Simulation summary

Formula	Space group	Case	Method	Remark	Result	observed
WP2	C2/m	neutral P interstitial, 36-atom cell, W-rich	r²SCAN	-	energy of formation 5.14 eV	-
SrRh2Ga2	I4/mmm	-	r²SCAN	-	volume 19.2 Å^3/atom	-
BrI	Cmcm	-	PET-MAD-S 1.6+D3(BJ) (machine-learned potential)	-	B0 11 GPa	-
K2TaNbO6	I4mm	V substituting for Nb, 1 in 4	r²SCAN	doubtful: the cells may differ in a second way, such as a distortion that only some of them made, so their differences needn't come from the stated change	calculated max. energy gap near EF 2.358 eV; calculated energy gap between occupied and unoccupied states 2.358 eV	undoped KTa0.5Nb0.5O3 (alloy): band gap = 3.6 eV
intermetallic Zr2Pd3NiAl2(11-20) surface	P3m1, #156	10.5 Å thick film	r²SCAN	-	electronic DOS in a window of about ±0.2 eV centered on the Fermi energy 0.609 states/eV per atom	-
intermetallic AgZnGa	I4mm, #107	-	r2SCAN+rVV10	-	volume 16.0 Å^3/atom	-
CaNiAsN	P4/nmm, #129	-	MACE-MPA-0 (machine-learned potential)	-	volume 15.1 Å^3/atom	-
NaRuPb2O6	P21/c	-	LDA	-	electronic DOS in a window of about ±0.4 eV centered on the Fermi energy 0.384 states/eV per atom; spin polarization near the Fermi level 7.12 %; largest local magnetic moment (spin contribution) 0.723 μB	-
niobium molybdenum arsenide (Nb3MoAs6)	Cm, #8	-	PET-OMAD-S (machine-learned potential)	-	volume 18.1 Å^3/atom	-
SrRu4Sb12	Im-3	In substituting for Sb, 1 in 24	r²SCAN	-	a-axis length 9.378 angstrom; relative variation of the volume per atom 0.712 %	-
intermetallic Fe9PtPd2(0001) surface	P-3m1, #164	6.4 Å thick film	r²SCAN	doubtful: it includes the strain energy of another functional's geometry	surface energy γ 1.99 J/m^2	-
LaIn2Sn	P4/mmm	Ba substituting for La, 1 in 8	r²SCAN	-	electronic DOS in a window of about ±0.4 eV centered on the Fermi energy 0.486 states/eV per atom	-
α-zinc orthovanadate	-	As incorporated on the Zn sublattice (site 1 of 2), 1/6 substitution	GGA-PBEsol	-	cell spin magnetic moment 1 μB; largest local magnetic moment (spin contribution) 0.405 μB	-
intermetallic Hf3FeCo2	P-3m1, #164	neutral Fe antisite on the Hf site (next to 7 Co and 1 Fe), 36-atom cell, μi = μi(pure element)	BEEF-vdW	doubtful: it includes the strain energy of another functional's geometry	energy of formation 1.28 eV	-
Y3PtIn5	P-62m	(10-10) surface, 12.8 Å film	GGA-PBEsol	-	surface energy γ 1.11 J/m^2	-
barium palladium oxide (BaPdO3)	P6_3mc, #186	-	SevenNet-l3i5 (machine-learned potential)	-	B0 66 GPa	-
intermetallic Mg2In3(10-11) surface	R-3m, #166	11.5 Å thick film	HSE	-	work function 3.74 eV	-
intermetallic CaIn3	P6_3/mmc, #194	neutral vacancy on the Ca sublattice, supercell size: 24 atoms	HSE	-	electronic DOS in a window of about ±0.4 eV centered on the Fermi energy 0.476 states/eV per atom	-
tin mercury sulfide (SnHgS2)	P-3m1, #164	(10-10) face, 12.6 Å thick film	HSE	-	calculated minimum vertical band gap 1.030 eV	-
Ga2PAs	-	(110) slab, thickness t ≈ 10 Å	SOGGA	-	ionization energy 4.76 eV	-
scandium iron carbide (ScFeC2)	P4/nmm, #129	(100) face, 9.9 Å thick film	HSE	-	calculated band gap 0.00 eV	-
NbRu5Al4	P4/mmm	(110) surface, 6.4 Å film	r²SCAN	-	mean distance to the closest neighbouring atom 2.561 angstrom; geometric slab thickness excluding atomic radii 4.516 angstrom; shortest nearest-neighbor distance 2.523 angstrom	-
intermetallic Pt2Ni3CuAl6	Cm, #8	Au incorporated on the Pt sublattice (next to 8 Al, 1 Cu, 4 Ni and 1 Pt), 1/6 substitution	GGA-PBEsol	-	electronic DOS in a window of about ±0.4 eV centered on the Fermi energy 0.296 states/eV per atom	-
intermetallic BaCaZn(110) surface	P4/nmm, #129	10.9 Å thick film	LDA	doubtful: it includes the strain energy of another functional's geometry	surface energy γ 0.74 J/m^2	-
W2S2SeTe	Cm, #8	two-dimensional structure, layer count 2	PET-OMat-S+D3(BJ) (machine-learned potential)	-	cleaving energy 0.57 J/m^2	-
PtS2Cl2	C2/m, #12	two-dimensional structure, layer count 4	r2SCAN+D3(BJ)	-	cleaving energy 0.31 J/m^2	-
francium lithium mercury selenide (FrLiHgSe2)	I-4m2, #119	-	PET-MAD-S 1.6 (machine-learned potential)	-	VRH shear modulus G 14.85 GPa; Young's modulus (Voigt–Reuss–Hill average) 37.12 GPa; polycrystalline Poisson's ratio ν (Hill average) 0.249; longitudinal sound velocity vl (polycrystalline) 2.626 km/s; transverse elastic wave velocity in the polycrystal 1.517 km/s; Debye temperature ΘD from the average sound velocity 160.9 K	-
intermetallic NiCo3Al2	P4/mmm, #123	-	GGA-PBEsol	-	B0 199 GPa	-
NiAl6	R-3	(10-11) surface, 13.8 Å film	LDA	-	work function 4.25 eV	-
Mg3Y3RhCuZn	P3, #143	Zr incorporated on the Y sublattice, 1/9 substitution	r²SCAN	-	electronic DOS in a window of about ±0.4 eV centered on the Fermi energy 0.738 states/eV per atom	-
rubidium copper trichloride(100) surface	I4/mmm, #139	6.8 Å thick film	HISS	doubtful: it includes the strain energy of another functional's geometry	surface energy γ 0.13 J/m^2	-
potassium lithium rhodium fluoride (KLiRhF6)	P312, #149	-	r2SCAN+D3(BJ)	-	largest local magnetic moment (spin contribution) 0.657 μB	-